DFT results

wurtzite-stannite Cu<sub>2</sub>MnSiS<sub>4</sub>, Sb at the S position (site 2 of 3), 1/16 substitution; GGA-PBEsol; total spin magnetic moment of the cell 19 Bohr magnetons; maximum site-projected spin moment 4.051 Bohr magnetons
Cd<sub>5</sub>ZnS<sub>6</sub> (space group No. 146), neutral Cd monovacancy (site 3 of 3), periodic cell with 24 atoms; GGA-PBEsol (remark: doubtful: the moment doesn't fit the electron count, so bands are partly filled on this k-mesh); total spin magnetic moment of the cell 0.504 Bohr magnetons; maximum site-projected spin moment 0.068 Bohr magnetons
In<sub>4</sub>Al<sub>3</sub>P<sub>6</sub>As (space group No. 160), Ge at the In position (site 1 of 4), 1/12 substitution; GGA-PBEsol (remark: doubtful); total spin magnetic moment of the cell 0.260 Bohr magnetons; maximum site-projected spin moment 0.035 Bohr magnetons
CsCu<sub>3</sub>S<sub>2</sub> (space group No. 164), neutral antisite Cu on the S sublattice, periodic cell with 36 atoms; r2SCAN+rVV10; total spin magnetic moment of the cell 1 Bohr magnetons; maximum site-projected spin moment 0.146 Bohr magnetons
GeO, Al at the Ge position in a sheet, dopant: Al, 25%; DFT-LDA; total spin magnetic moment of the cell 1 Bohr magnetons; maximum site-projected spin moment 0.174 Bohr magnetons
perovskite LaNiO<sub>3</sub> (space group No. 167), Sr at the La position, 1/8 substitution; HSEsol; total spin magnetic moment of the cell 7 Bohr magnetons; maximum site-projected spin moment 1.128 Bohr magnetons
Mg<sub>3</sub>BN<sub>3</sub> (space group No. 123), Cd at the B position, 1/4 substitution; DFT-LDA (remark: doubtful: a missing or small moment may come from starting with too little spin, or none); total spin magnetic moment of the cell 0.000 Bohr magnetons; maximum site-projected spin moment 0.000 Bohr magnetons
moganite (SiO2) (space group C2/c), Br substituting for O (site 1 of 3), 1 in 24; r²SCAN; total spin magnetic moment of the cell 1 Bohr magnetons; maximum site-projected spin moment 0.138 Bohr magnetons